Q: What does r2SCAN meta-GGA give for Ca₂Ni₄GaGe₃ [P4̄m2]?
A: The Im ε_inter at ħω = 3 eV is 6.8 and the Im ε_inter at ħω = 5 eV is 7.4.

Task: estimate the r2SCAN meta-GGA result for Sr2Rh3Zn [R-3m].
Answer: Im ε_inter at ħω = 0.5 eV 50, Im ε_inter at ħω = 0.75 eV 63, Im ε_inter at ħω = 1 eV 40, Im ε_inter at ħω = 1.25 eV 36, Im ε_inter at ħω = 1.5 eV 24 and Im ε_inter at ħω = 2 eV 17

Q: What does r2SCAN meta-GGA give for LiNiGa [P6₃/mmc]?
A: The Im ε_inter at ħω = 0.5 eV is 33, the Im ε_inter at ħω = 0.75 eV is 31, the Im ε_inter at ħω = 1 eV is 21, the Im ε_inter at ħω = 1.25 eV is 19, the Im ε_inter at ħω = 1.5 eV is 16 and the Im ε_inter at ħω = 2 eV is 9.4.

Q: What does r2SCAN meta-GGA give for Co₂PtSi₄ [R3̄m]?
A: The Im ε_inter at ħω = 3 eV is 9.9 and the Im ε_inter at ħω = 5 eV is 12.

Q: What does r2SCAN meta-GGA give for ZrPd₇Al₂ [I4/mmm]?
A: The Im ε_inter at ħω = 0.5 eV is 25, the Im ε_inter at ħω = 0.75 eV is 22, the Im ε_inter at ħω = 1 eV is 26, the Im ε_inter at ħω = 1.25 eV is 19, the Im ε_inter at ħω = 1.5 eV is 41 and the Im ε_inter at ħω = 2 eV is 32.

Q: What does r2SCAN+rVV10 give for La2BiAs [P63/mmc]?
A: The Im ε_inter at ħω = 3 eV is 9.3 and the Im ε_inter at ħω = 5 eV is 8.8.

Task: estimate the r2SCAN meta-GGA result for Y3AgIn2 [P-3m1].
Answer: Im ε_inter at ħω = 0.5 eV 46, Im ε_inter at ħω = 0.75 eV 20, Im ε_inter at ħω = 1 eV 20, Im ε_inter at ħω = 1.25 eV 26, Im ε_inter at ħω = 1.5 eV 26 and Im ε_inter at ħω = 2 eV 20

Q: What does r2SCAN meta-GGA give for Y2Cu3Ag [P4mm]?
A: The Im ε_inter at ħω = 0.5 eV is 17, the Im ε_inter at ħω = 0.75 eV is 10, the Im ε_inter at ħω = 1 eV is 14, the Im ε_inter at ħω = 1.25 eV is 23, the Im ε_inter at ħω = 1.5 eV is 17 and the Im ε_inter at ħω = 2 eV is 17.

Task: estimate the r2SCAN+rVV10 result for AlGeTe₃ [Cmc2₁].
Answer: Im ε_inter at ħω = 0.5 eV 11, Im ε_inter at ħω = 0.75 eV 9.8, Im ε_inter at ħω = 1 eV 9.3, Im ε_inter at ħω = 1.25 eV 9.1, Im ε_inter at ħω = 1.5 eV 5.5 and Im ε_inter at ħω = 2 eV 4.1

Task: estimate the r2SCAN meta-GGA result for Ti₅Mo [P4/mmm].
Answer: Im ε_inter at ħω = 3 eV 17 and Im ε_inter at ħω = 5 eV 8.2

Q: What does r2SCAN meta-GGA give for ScPd₂Cd [Fm3̄m]?
A: The Im ε_inter at ħω = 0.5 eV is 41, the Im ε_inter at ħω = 0.75 eV is 20, the Im ε_inter at ħω = 1 eV is 7.7, the Im ε_inter at ħω = 1.25 eV is 4.1, the Im ε_inter at ħω = 1.5 eV is 2.9 and the Im ε_inter at ħω = 2 eV is 7.0.

Task: estimate the r2SCAN meta-GGA result for Sc₂MgZrRh₄ [R3̄m].
Answer: Im ε_inter at ħω = 3 eV 11 and Im ε_inter at ħω = 5 eV 13